Relaxed structures from a DFT study of interstitial N near the interface of amorphous Al2O3 on amorphous InGaZnO4

They can include metastable forms and reference structures, such as a clean host or a free molecule. Learned potentials proposed many of the starting structures, and made any amorphous part.

A periodic cell (Al52Ga20In20NO158Zn20, charge -1), relaxed in r2SCAN:
271
Lattice="11 0 0 0 11 0 0 0 25.6374" pbc="T T T"
O 7.584 9.483 0.214
O 0.292 9.918 0.221
Ga 8.302 3.766 0.322
In 2.57 3.944 0.494
Zn 6.959 0.26 0.667
Zn 3.563 0.546 0.665
O 5.715 7.19 0.673
Ga 5.693 5.302 1.094
O 8.965 5.343 1.105
In 3.574 7.508 1.083
O 1.389 7.722 1.121
In 9.424 9.093 1.054
O 5.854 3.231 1.182
In 10.955 6.14 1.178
O 3.836 5.385 1.305
O 3.082 2.2 1.631
O 9.073 2.676 1.623
Zn 10.98 2.877 1.637
O 3.372 9.8 1.556
O 0.407 0.96 1.735
Zn 1.491 9.655 1.819
O 0.931 4.45 2.181
O 5.851 0.304 2.328
O 9.662 7.541 2.532
O 8.827 10.604 2.454
Ga 5.845 2.126 2.592
O 6.383 5.543 2.89
Zn 8.441 5.822 2.974
Ga 10.396 0.289 3.116
O 4.278 7.685 3.102
Ga 2.862 2.004 3.429
In 4.324 9.859 3.447
Zn 8.893 2.86 3.545
O 0.443 9.715 3.482
O 1.08 6.69 3.684
O 7.189 2.087 3.858
O 4.607 2.669 3.894
Zn 4.997 4.678 4.014
Ga 1.336 4.843 3.979
Ga 10.771 7.966 3.959
O 2.949 0.314 4.089
In 7.41 10.918 4.137
O 9.344 4.562 4.261
Zn 2.889 7.097 4.327
In 6.023 7.306 4.343
O 1.645 2.967 4.37
O 6.085 9.354 4.361
O 10.124 1.448 4.515
O 3.203 5.154 4.582
O 7.933 6.902 5.03
Zn 1.674 10.148 5.01
O 2.987 8.776 5.229
O 8.811 10.06 5.436
Ga 5.681 2.387 5.528
O 6.154 4.195 5.588
Zn 0.153 2.864 5.695
O 10.713 8.112 5.751
O 6.418 0.78 5.883
O 0.835 4.878 5.887
In 8.314 5.022 5.988
O 5.005 6.79 6.139
In 2.775 4.037 6.405
In 9.814 0.427 6.594
O 4.109 2.318 6.623
Zn 0.3 6.515 6.735
In 8.732 8.288 6.65
O 0.978 10.786 6.695
O 9.773 2.547 7.082
In 3.834 8.21 7.081
Zn 2.724 0.873 7.157
O 1.512 2.533 7.233
Zn 5.676 5.341 7.346
O 9.442 6.319 7.389
O 4.094 10.324 7.421
O 1.652 7.627 7.748
In 6.271 10.799 7.682
O 7.505 4.461 7.821
O 7.01 8.799 7.764
Ga 0.798 9.304 7.844
O 8.303 0.474 8.098
O 3.956 4.509 8.082
O 10.019 9.439 8.204
In 8.075 2.564 8.532
Ga 4.364 2.662 8.58
O 6.047 1.895 8.651
In 0.216 3.003 8.821
Zn 8.677 5.576 9.064
O 3.285 1.111 9.163
O 5.829 6.091 9.179
O 4.211 8.28 9.166
O 1.851 9.689 9.402
Ga 3.844 10.132 9.363
In 6.341 8.089 9.628
O 10.888 1.113 9.652
O 9.438 3.803 9.696
Zn 1.777 7.635 9.796
O 5.706 10.374 9.834
In 9.34 10.755 9.837
Zn 1.599 0.474 10.132
O 1.619 3.889 10.061
Ga 4.443 5.3 10.071
O 8.18 7.035 10.273
O 4.476 3.422 10.354
Zn 6.145 1.218 10.54
O 8.096 1.402 10.572
O 2.986 6.422 10.702
O 0.119 6.871 10.778
Ga 2.88 2.989 11.176
Ga 9.548 7.651 11.429
O 9.841 9.502 11.454
O 2.194 1.384 11.695
In 9.151 2.747 11.714
In 1.153 5.254 11.68
O 3.434 9.405 11.707
O 5.244 5.839 11.828
Ga 4.22 7.497 11.809
Zn 7.208 6.001 11.918
O 5.942 8.409 11.921
O 5.221 1.154 12.2
Zn 5.156 10.24 12.332
O 10.971 3.409 12.385
O 8.096 4.39 12.389
O 2.777 4.156 12.572
O 10.149 0.862 12.879
Ga 0.9 1.537 12.947
N 8.361 7.355 13.02
Ga 2.398 9.091 13.246
Ga 10.544 9.954 13.205
Zn 4.325 4.88 13.377
O 3.377 7.414 13.416
O 0.638 8.361 13.397
Ga 5.902 1.979 13.649
O 0.586 5.563 13.69
Ga 6.848 8.354 13.727
O 7.768 2.104 13.787
O 1.366 10.754 13.752
O 5.828 3.778 13.918
O 9.272 6.851 14.018
O 6.335 10.118 14.035
Al 7.707 3.989 14.07
Al 0.046 3.976 14.178
O 0.965 2.48 14.449
Al 0.49 7.042 14.625
O 9.564 9.983 14.758
In 9.272 1.112 14.944
O 9.407 3.712 14.873
O 3.149 9.331 15.007
O 7.388 5.439 15.112
Al 3.656 7.542 15.247
O 5.754 7.585 15.191
O 5.287 1.411 15.344
O 4.112 5.703 15.277
Al 1.924 10.502 15.508
O 1.985 6.818 15.578
Al 6.19 10.896 15.623
O 3.056 3.433 15.844
Al 5.781 5.713 15.841
Al 8.799 6.49 15.761
Al 2.434 5.112 16.015
O 10.446 7.268 16.046
O 0.636 4.279 16.097
Al 1.435 2.542 16.152
O 8.189 8.193 16.22
Al 9.89 8.967 16.249
O 7.776 0.341 16.273
O 2.273 0.996 16.291
O 0.571 9.731 16.35
Al 4.586 2.757 16.387
O 10.537 1.891 16.578
Al 9.797 3.609 16.709
O 5.706 4.095 16.762
O 5.558 9.726 16.758
Al 6.559 8.189 16.872
O 8.935 5.204 17.134
O 3.909 7.702 17.236
O 8.058 2.855 17.253
O 6.54 6.385 17.408
Al 7.274 4.424 17.539
Al 7.857 1.205 17.807
O 2.485 5.267 17.799
Al 4.242 9.313 17.837
O 2.813 10.217 17.786
O 4.303 1.945 17.922
Al 1.08 9.639 18.035
Al 2.667 1.062 18.147
O 1.561 2.598 18.067
Al 2.718 6.916 18.306
O 10.139 9.144 18.396
O 10.327 3.555 18.512
Al 10.872 1.811 18.614
Al 1.153 4.34 18.619
O 1.367 8.002 18.558
O 6.462 0.548 18.664
O 6.772 8.53 18.67
O 0.861 0.223 18.82
O 9.294 0.856 18.773
O 0.13 5.778 18.919
Al 7.198 6.806 19.114
Al 9.445 5.093 19.182
Al 10.684 7.475 19.199
O 7.474 4.777 19.291
O 8.94 6.879 19.313
Al 5.116 1.543 19.477
O 4.582 9.352 19.637
Al 9.482 10.315 19.606
Al 6.395 9.979 19.774
O 3.34 0.938 19.913
O 3.465 6.759 19.912
O 1.895 4.249 20.317
O 0.442 1.932 20.436
O 5.963 6.416 20.352
O 6.003 2.826 20.454
O 8.007 10.176 20.495
Al 0.98 0.219 20.697
Al 4.85 7.78 20.736
Al 6.179 4.65 20.762
O 2.09 9.784 20.843
O 5.571 0.373 20.889
O 9.751 4.745 20.92
Al 3.775 10.505 20.937
Al 2.951 5.493 21.026
O 0.091 7.541 20.951
O 10.459 10.358 21.04
Al 1.296 3.021 21.457
O 6.207 8.793 21.466
O 4.377 4.598 21.626
Al 0.026 5.839 21.747
Al 1.659 8.195 21.739
Al 6.602 1.68 21.82
O 3.613 8.226 22.004
O 1.797 6.298 22.1
Al 7.598 9.632 22.125
O 8.275 2.356 22.25
O 7.198 4.868 22.295
Al 8.89 4.214 22.38
O 0.997 0.477 22.518
O 2.688 2.479 22.497
O 0.409 3.978 22.617
Al 10.612 10.247 22.844
O 3.869 10.941 22.759
Al 4.144 3.394 22.909
O 6.992 0.114 23.006
O 9.065 9.094 22.982
O 5.616 2.425 23.124
O 9.792 5.972 23.064
Al 2.467 0.869 23.293
O 0.769 8.863 23.258
O 5.033 6.439 23.625
Al 4.147 7.907 23.633
Al 6.588 5.761 23.71
Al 5.354 10.83 23.737
Al 9.28 7.48 23.759
Al 8.715 1.743 23.871
O 10.004 0.542 24.175
O 9.314 3.566 24.209
O 7.585 7.17 24.196
Al 0.105 3.947 24.319
O 5.36 9.125 24.254
O 4.06 3.487 24.682
O 2.828 8.039 24.759
O 2.153 0.552 24.956
Al 5.718 2.66 25.02
Al 1.046 8.394 24.999
O 6.697 4.61 25.1
O 5.205 0.822 25.217
O 7.511 1.963 25.179
O 0.995 5.156 25.213
O 10.269 7.671 25.225
Al 6.56 8.223 25.207
O 0.579 2.584 25.338
Al 0.446 0.749 25.496

A periodic cell (Al52Ga20In20NO158Zn20, charge -1), relaxed in r2SCAN:
271
Lattice="11 0 0 0 11 0 0 0 25.6374" pbc="T T T"
O 7.582 9.475 0.211
O 0.293 9.91 0.228
Ga 8.308 3.751 0.306
In 2.572 3.942 0.487
Zn 6.962 0.249 0.682
Zn 3.569 0.536 0.69
O 5.722 7.18 0.672
In 9.421 9.085 1.039
Ga 5.695 5.29 1.078
O 8.966 5.325 1.103
In 3.584 7.505 1.081
O 1.393 7.715 1.135
O 5.839 3.219 1.171
In 10.947 6.14 1.184
O 3.84 5.38 1.302
O 3.078 2.2 1.638
O 9.094 2.655 1.592
Zn 10.995 2.881 1.634
O 3.353 9.798 1.585
O 0.411 0.959 1.728
Zn 1.475 9.643 1.838
O 0.929 4.46 2.175
O 5.817 0.275 2.335
O 8.792 10.603 2.43
O 9.637 7.543 2.526
Ga 5.802 2.106 2.57
O 6.386 5.533 2.866
Zn 8.437 5.818 2.967
Ga 10.366 0.291 3.072
O 4.29 7.679 3.087
Ga 2.831 2.011 3.432
Zn 8.853 2.875 3.492
O 0.396 9.721 3.485
In 4.261 9.861 3.49
O 1.044 6.708 3.683
O 7.175 2.069 3.799
O 4.587 2.66 3.881
Zn 4.982 4.675 3.975
Ga 1.327 4.866 3.964
Ga 10.73 7.975 3.963
O 2.873 0.335 4.123
In 7.371 10.903 4.107
O 9.36 4.541 4.248
Zn 2.867 7.099 4.269
In 6.02 7.301 4.302
O 1.621 2.997 4.353
O 6.025 9.366 4.433
O 10.108 1.463 4.459
O 3.194 5.169 4.543
O 7.925 6.872 4.977
O 2.94 8.822 5.106
Zn 1.583 10.177 5.052
O 8.775 10.052 5.436
Ga 5.674 2.402 5.508
O 6.158 4.201 5.524
Zn 0.093 2.967 5.635
O 10.648 8.111 5.757
O 6.522 0.851 5.89
O 0.84 4.913 5.884
In 8.28 4.968 5.96
O 5.014 6.809 6.112
In 9.761 0.55 6.449
In 2.766 4.024 6.363
O 4.1 2.301 6.571
In 8.672 8.228 6.584
O 0.791 10.721 6.739
Zn 0.283 6.535 6.752
In 3.835 8.292 6.929
O 9.672 2.647 6.97
Zn 2.686 0.913 7.125
O 1.451 2.509 7.143
O 4.074 10.399 7.302
Zn 5.615 5.375 7.371
O 9.399 6.28 7.361
O 1.711 7.694 7.614
In 6.303 10.807 7.631
O 6.999 8.787 7.712
O 7.411 4.45 7.781
Ga 0.76 9.286 7.947
O 3.957 4.486 8.001
O 8.392 0.423 8.066
In 8.055 2.563 8.479
Ga 4.377 2.703 8.537
O 6.054 1.899 8.602
O 10.054 9.021 8.642
In 0.223 3.064 8.766
Zn 8.528 5.528 9.026
O 4.173 8.324 9.008
O 3.284 1.174 9.124
Ga 3.862 10.215 9.243
O 5.877 6.056 9.251
O 1.93 9.764 9.376
O 10.939 1.124 9.468
O 9.414 3.801 9.599
Zn 2.265 7.636 9.591
In 6.31 8.094 9.569
O 5.7 10.417 9.707
O 1.666 3.94 9.947
In 9.346 10.915 9.874
Zn 1.601 0.509 10.141
O 8.292 7.053 10.215
Ga 9.934 7.9 10.292
O 4.514 3.379 10.361
Ga 4.67 5.25 10.362
O 0.495 6.983 10.368
Zn 6.1 1.251 10.509
O 8.074 1.48 10.542
O 3.211 6.445 10.774
Ga 2.827 3.023 11.117
O 9.964 9.527 11.265
In 1.258 5.426 11.555
O 2.116 1.448 11.694
In 9.159 2.872 11.666
O 6.063 8.329 11.664
O 3.592 9.407 11.801
O 5.367 5.823 12.04
Zn 7.359 6.268 12.035
Ga 4.358 7.503 11.956
O 10.851 3.888 12.143
O 5.382 0.976 12.239
O 7.872 4.375 12.29
Zn 5.436 10.067 12.351
O 2.803 4.24 12.455
O 10.148 1.192 12.826
O 9.469 7.458 12.864
Ga 10.248 9.132 13.044
Ga 0.978 1.358 13.12
Ga 2.579 9.248 13.342
O 0.901 8.389 13.44
Zn 4.247 4.888 13.478
N 8.299 7.024 13.646
O 3.498 7.463 13.553
Ga 5.879 1.859 13.713
O 0.843 5.649 13.699
O 7.746 2.197 13.927
O 5.637 3.637 13.93
Al 7.433 3.991 13.946
Al 0.041 4.127 13.868
O 1.598 10.833 13.928
O 6.411 10.026 14.173
O 0.997 2.727 14.317
Ga 7.2 8.371 14.42
O 9.505 9.889 14.518
Al 0.76 7.077 14.637
In 9.275 1.019 14.795
O 9.512 4.306 14.789
O 7.219 5.285 15.16
O 3.202 9.321 15.174
O 5.286 1.349 15.424
O 4.097 5.687 15.363
Al 8.901 6.001 15.356
Al 3.73 7.559 15.371
O 5.737 7.56 15.436
O 10.254 7.234 15.564
Al 1.941 10.457 15.681
Al 6.218 10.869 15.745
O 2.03 6.857 15.797
O 3.041 3.413 15.878
Al 5.725 5.721 16.019
Al 9.804 8.913 16.03
Al 1.355 2.582 16.096
Al 2.472 5.098 16.13
O 8.066 8.472 16.218
O 7.851 0.325 16.262
O 2.146 1.033 16.333
O 10.467 1.991 16.286
Al 4.574 2.741 16.427
O 0.704 4.314 16.427
O 0.433 9.672 16.367
Al 9.819 3.653 16.693
O 5.658 4.086 16.898
O 5.557 9.748 16.908
O 8.929 5.219 17.103
Al 6.534 8.179 17.064
O 8.067 2.868 17.194
O 3.96 7.697 17.352
O 6.58 6.367 17.525
Al 7.297 4.423 17.561
O 2.689 10.191 17.71
Al 7.911 1.227 17.782
O 4.252 1.888 17.934
O 2.599 5.251 17.902
Al 4.161 9.348 17.873
O 1.486 2.555 18.139
Al 0.935 9.599 18.091
Al 2.589 1.064 18.17
Al 2.73 6.917 18.368
O 10.255 3.508 18.534
Al 1.126 4.353 18.491
O 1.359 7.977 18.591
O 10.155 9.099 18.578
O 6.508 0.587 18.667
O 9.332 0.861 18.773
Al 10.883 1.842 18.815
O 6.829 8.507 18.802
O 0.832 0.206 18.89
O 0.103 5.765 18.878
Al 9.454 5.054 19.241
Al 7.234 6.767 19.214
O 7.505 4.733 19.335
Al 10.682 7.443 19.295
O 8.956 6.83 19.439
Al 5.106 1.525 19.474
O 4.571 9.364 19.647
Al 9.48 10.332 19.669
Al 6.4 10 19.801
O 3.309 0.893 19.926
O 3.468 6.783 19.977
O 1.855 4.275 20.311
O 5.966 6.389 20.407
O 5.983 2.806 20.462
O 7.997 10.245 20.547
O 0.432 1.907 20.555
Al 0.99 0.181 20.765
Al 6.17 4.617 20.778
Al 4.866 7.777 20.762
O 5.561 0.364 20.889
O 2.082 9.745 20.874
O 9.802 4.686 20.966
Al 2.953 5.475 21.033
O 0.132 7.466 21.019
Al 3.766 10.475 20.968
O 10.446 10.363 21.108
Al 1.332 3.047 21.468
O 6.216 8.797 21.488
O 4.376 4.572 21.628
Al 6.597 1.662 21.818
Al 0.086 5.773 21.822
Al 1.687 8.158 21.783
O 3.641 8.261 22.032
O 8.268 2.334 22.25
O 1.861 6.281 22.171
Al 7.605 9.631 22.153
O 7.198 4.844 22.306
Al 8.877 4.185 22.392
O 2.703 2.452 22.496
O 1.02 0.421 22.581
O 0.493 4.003 22.658
O 3.882 10.937 22.781
Al 4.149 3.376 22.912
Al 10.617 10.22 22.892
O 6.995 0.11 23.032
O 9.065 9.073 23.009
O 5.62 2.409 23.131
O 9.806 5.932 23.103
Al 2.486 0.861 23.323
O 0.768 8.826 23.287
O 5.036 6.427 23.632
Al 4.157 7.898 23.65
Al 6.591 5.749 23.71
Al 9.291 7.453 23.767
Al 5.36 10.818 23.759
Al 8.702 1.71 23.869
O 9.998 0.526 24.199
O 9.324 3.536 24.198
O 7.592 7.152 24.199
Al 0.106 3.95 24.335
O 5.366 9.115 24.272
O 4.06 3.475 24.682
O 2.838 8.036 24.776
O 2.167 0.549 24.986
Al 5.717 2.645 25.02
Al 1.054 8.378 25.019
O 6.703 4.598 25.099
O 5.207 0.812 25.236
O 7.509 1.954 25.183
O 0.994 5.162 25.228
O 10.269 7.657 25.24
Al 6.57 8.208 25.208
O 0.595 2.583 25.339
Al 0.453 0.746 25.496

A periodic cell (Al52Ga20In20NO158Zn20, charge -1), relaxed in r2SCAN:
271
Lattice="11 0 0 0 11 0 0 0 25.6374" pbc="T T T"
O 7.573 9.483 0.202
O 0.279 9.917 0.227
Ga 8.298 3.765 0.304
In 2.564 3.944 0.491
Zn 6.948 0.255 0.673
Zn 3.546 0.539 0.672
O 5.707 7.193 0.664
In 9.409 9.087 1.04
Ga 5.685 5.3 1.071
O 8.962 5.34 1.091
In 3.57 7.513 1.075
O 1.382 7.72 1.124
O 5.831 3.223 1.164
In 10.946 6.141 1.167
O 3.831 5.388 1.295
O 3.074 2.196 1.64
O 9.08 2.669 1.592
Zn 10.985 2.89 1.634
O 3.339 9.811 1.585
O 0.398 0.966 1.727
Zn 1.461 9.64 1.837
O 0.934 4.467 2.17
O 5.822 0.285 2.335
O 8.793 10.604 2.437
O 9.646 7.547 2.526
Ga 5.795 2.115 2.567
O 6.381 5.537 2.856
Zn 8.44 5.821 2.959
Ga 10.367 0.293 3.082
O 4.272 7.687 3.085
Ga 2.833 2.011 3.439
Zn 8.859 2.87 3.5
O 0.403 9.726 3.496
In 4.253 9.866 3.492
O 1.044 6.704 3.705
O 7.161 2.089 3.812
O 4.588 2.668 3.889
Zn 4.983 4.681 3.977
Ga 1.324 4.858 3.975
Ga 10.732 7.978 3.97
In 7.369 10.909 4.106
O 2.887 0.345 4.159
O 9.372 4.546 4.235
O 1.609 2.99 4.349
Zn 2.866 7.102 4.289
In 6.017 7.308 4.283
O 6.021 9.372 4.43
O 10.099 1.462 4.474
O 3.197 5.167 4.564
O 7.924 6.872 4.965
O 2.949 8.819 5.141
Zn 1.589 10.171 5.067
O 8.761 10.041 5.44
Ga 5.715 2.412 5.5
O 6.172 4.221 5.53
Zn 0.141 2.938 5.679
O 10.655 8.127 5.772
O 6.565 0.866 5.916
O 0.858 4.902 5.907
In 8.295 4.967 5.948
O 5.033 6.805 6.106
In 2.8 4.062 6.408
In 9.758 0.527 6.458
O 4.146 2.339 6.595
In 8.652 8.215 6.565
Zn 0.291 6.535 6.744
O 0.803 10.731 6.757
O 9.741 2.616 7.032
In 3.865 8.273 6.957
Zn 2.744 0.914 7.113
O 1.515 2.521 7.193
Zn 5.676 5.384 7.346
O 9.406 6.284 7.34
O 4.128 10.382 7.317
O 1.72 7.673 7.637
In 6.348 10.806 7.654
O 7.455 4.418 7.787
O 7.022 8.793 7.752
Ga 0.777 9.281 7.943
O 8.44 0.402 8.12
O 4.014 4.513 8.069
In 8.103 2.545 8.513
O 6.092 1.869 8.633
Ga 4.422 2.685 8.553
O 10.114 9.029 8.738
In 0.25 3.034 8.809
Zn 8.58 5.534 9.001
O 3.331 1.153 9.119
O 4.2 8.3 9.057
O 5.942 6.11 9.218
Ga 3.878 10.187 9.24
O 1.949 9.752 9.365
O 10.952 1.147 9.647
Zn 2.211 7.598 9.609
In 6.352 8.138 9.646
O 9.448 3.814 9.664
O 5.714 10.38 9.775
O 1.671 3.896 10.05
In 9.383 10.863 9.952
Zn 1.666 0.507 10.131
Ga 4.648 5.27 10.206
O 8.331 7.076 10.181
O 4.551 3.397 10.365
O 0.474 6.89 10.444
Ga 9.985 7.92 10.36
Zn 6.137 1.233 10.534
O 8.093 1.462 10.571
O 3.182 6.382 10.736
Ga 2.918 3.011 11.182
O 9.887 9.454 11.426
In 1.218 5.303 11.64
O 2.24 1.401 11.71
In 9.156 2.824 11.703
O 3.43 9.362 11.747
O 5.403 5.843 11.911
Zn 7.418 6.144 11.874
Ga 4.298 7.472 11.889
O 5.941 8.455 11.889
O 5.252 1.151 12.208
Zn 5.102 10.252 12.334
O 10.995 3.419 12.352
O 8.077 4.431 12.393
O 2.824 4.199 12.563
O 10.16 0.806 12.835
Ga 0.907 1.485 12.94
N 8.168 7.418 13.156
Ga 10.535 9.858 13.176
Ga 2.418 9.064 13.274
Zn 4.38 4.881 13.406
O 0.678 8.326 13.415
O 3.422 7.381 13.472
O 0.55 5.587 13.631
Ga 5.931 1.951 13.674
O 7.8 2.113 13.784
Ga 6.726 8.383 13.845
O 1.368 10.728 13.76
O 5.838 3.743 13.959
O 9.089 6.864 13.986
Al 0.053 3.983 14.139
Al 7.695 4.01 14.075
O 6.221 10.137 14.087
O 0.951 2.47 14.421
Al 0.563 7.019 14.631
O 9.545 9.947 14.725
In 9.278 1.072 14.913
O 9.411 3.784 14.856
O 3.129 9.302 15.051
O 7.356 5.416 15.182
O 4.109 5.668 15.316
Al 3.669 7.523 15.306
O 5.682 7.587 15.312
O 5.29 1.419 15.375
Al 1.899 10.48 15.516
O 1.999 6.784 15.616
Al 6.157 10.901 15.682
O 3.05 3.401 15.85
Al 8.77 6.481 15.78
Al 5.757 5.708 15.917
Al 2.445 5.076 16.041
O 10.422 7.257 15.958
Al 1.418 2.526 16.132
O 0.648 4.277 16.066
Al 9.87 8.95 16.217
O 7.774 0.327 16.27
O 2.242 0.976 16.293
O 8.177 8.182 16.267
Al 4.583 2.754 16.409
O 0.537 9.716 16.358
O 10.519 1.893 16.545
Al 9.793 3.615 16.687
O 5.683 4.091 16.831
O 5.547 9.728 16.825
Al 6.55 8.187 16.939
O 8.057 2.858 17.235
O 8.943 5.211 17.159
O 3.887 7.685 17.282
O 6.54 6.379 17.463
Al 7.278 4.422 17.555
Al 7.857 1.208 17.798
O 2.482 5.242 17.822
O 2.78 10.203 17.796
O 4.281 1.919 17.928
Al 4.206 9.302 17.863
Al 1.045 9.624 18.048
Al 2.643 1.048 18.148
O 1.543 2.586 18.061
Al 2.695 6.893 18.335
O 10.134 9.128 18.428
O 10.323 3.548 18.5
Al 10.863 1.807 18.617
Al 1.146 4.322 18.636
O 1.35 7.987 18.57
O 6.465 0.558 18.669
O 6.783 8.523 18.719
O 0.842 0.218 18.822
O 9.289 0.852 18.767
O 0.13 5.769 18.932
Al 9.445 5.08 19.191
Al 7.203 6.795 19.156
Al 10.676 7.466 19.232
O 7.479 4.759 19.313
O 8.941 6.864 19.35
Al 5.1 1.534 19.48
Al 9.47 10.315 19.615
O 4.571 9.344 19.651
Al 6.386 9.983 19.788
O 3.318 0.925 19.921
O 3.456 6.748 19.933
O 1.892 4.237 20.329
O 0.431 1.929 20.436
O 5.956 6.404 20.375
O 5.986 2.815 20.458
O 7.997 10.194 20.511
Al 0.972 0.214 20.698
Al 4.846 7.773 20.749
Al 6.17 4.634 20.768
O 2.073 9.773 20.847
O 5.557 0.365 20.891
O 9.757 4.722 20.927
Al 3.758 10.492 20.945
Al 2.946 5.481 21.044
O 0.088 7.524 20.976
O 10.45 10.356 21.046
Al 1.291 3.007 21.464
O 6.203 8.788 21.478
O 4.373 4.586 21.635
Al 6.593 1.669 21.818
Al 0.03 5.816 21.765
Al 1.654 8.186 21.752
O 3.606 8.232 22.01
O 1.799 6.29 22.12
Al 7.593 9.629 22.134
O 8.264 2.345 22.246
O 7.191 4.855 22.298
Al 8.879 4.199 22.379
O 0.989 0.478 22.518
O 2.683 2.466 22.499
O 0.418 3.977 22.622
Al 10.606 10.244 22.846
O 3.859 10.933 22.763
Al 4.137 3.379 22.91
O 6.985 0.11 23.012
O 9.062 9.089 22.984
O 5.605 2.407 23.125
O 9.784 5.957 23.07
Al 2.459 0.861 23.297
O 0.766 8.866 23.264
O 5.026 6.441 23.622
Al 4.14 7.908 23.636
Al 6.581 5.759 23.703
Al 5.345 10.829 23.74
Al 9.276 7.472 23.754
Al 8.701 1.729 23.867
O 9.996 0.537 24.175
O 9.309 3.553 24.2
O 7.579 7.169 24.187
Al 0.099 3.944 24.319
O 5.35 9.125 24.254
O 4.052 3.48 24.679
O 2.822 8.046 24.762
O 2.142 0.541 24.958
Al 5.706 2.646 25.016
Al 1.039 8.398 25.003
O 6.693 4.611 25.094
O 5.191 0.814 25.224
O 7.498 1.957 25.174
O 0.989 5.157 25.206
O 10.265 7.667 25.218
Al 6.553 8.221 25.198
O 0.581 2.583 25.334
Al 0.436 0.748 25.494
